monoclinic SrCaAuN [P21/m], Ba-on-Ca substitution (Ba_Ca), sublattice concentration 1/8 / r2SCAN+rVV10 / substitutional energy 1.1 eV
tetragonal Zr2Pd2InSb [I-42d], Cu-on-Pd substitution (Cu_Pd), sublattice concentration 1/8 / PET-OMat-S (machine-learned potential) / substitutional energy 1.5 eV
Y2C3N6 [C2/m], Sn substituting for Y, 1 in 6 / PET-OMat-S (machine-learned potential) / substitutional energy 6.2 eV
rhombohedral magnesium cyanamide (MgCN2) [R-3m], Te-on-Mg substitution (Te_Mg), sublattice concentration 1/8 / HSE06 / substitutional energy 7.3 eV